Task: estimate the HISS result for interstitial carbon close to the interface of nitridated SiO₂ on the polar faces of 4H-SiC (0.6 Å into the amorphous SiO2 from interface 2, the C face, (000-1), of 4H-SiC against nitrided SiO2, bonded to 1 C + 3 Si at charge +2, bonded to 1 C + 2 Si at charge -4) (remark: one site in one model; includes a wider rearrangement of the stack; its depth differs with its charge; the same calculation in HSE06 missed its lab check).
Answer: +2/0 trap level above the valence band edge of 4H-SiC 0.53 eV

Task: estimate the TASK result for a Si vacancy near the interface of Al2O3 on 4H-SiC(0001) (5.9 Å into the 4H-SiC from interface 1, the Si face, (0001), of 4H-SiC against Al2O3, at a site bonded to 4 C) (remark: one site in one model; a metastable level in HSE06; the defect moves or rebonds away from this site; the same calculation in HSE06 missed its lab check).
Answer: +1/-1 trap level above the valence band edge of 4H-SiC 1.42 eV